Computed values

Task: estimate the rVV10 result for Ba3BiAs4 in Immm.
Answer: volume 34.5 Å³ per atom

Task: estimate the PBEsol result for CrMoSi2C4 in P3m1 (fixed NbMoSi2C4 cell).
Answer: density of states within about 0.4 eV of the Fermi level 0.345 states/eV per atom, spin polarisation near the Fermi level 23.19 % and largest spin moment on one atom 1.940 μB

Q: What does PBEsol give for Ru3IrGa4 in R-3m?
A: The density of states within about 0.2 eV of the Fermi level is 0.715 states/eV per atom.

Task: estimate the SevenNet-l3i5 (machine-learned potential) result for Ti5Mo4Fe in P4/mmm.
Answer: lowest optical phonon at the zone centre (negative if imaginary) 56.97 cm⁻¹

Q: What does PBEsol give for Y2S2Te in I4/mmm (fixed Bi2S2Te cell) (remark: doubtful: the gap is so narrow that the bands may be crossed or inverted)?
A: The calculated smallest direct gap is 0.445 eV.

Q: What does HISS give for EuMgAl3 in I-4m2?
A: The bulk modulus is 52 GPa.

Q: What does optPBE-vdW give for Nb3Co2Rh in Cm (at 12 GPa)?
A: The volume is 14.1 Å³ per atom.

Q: What does r2SCAN give for cubic BaMoO3?
A: The volume is 13.2 Å³ per atom.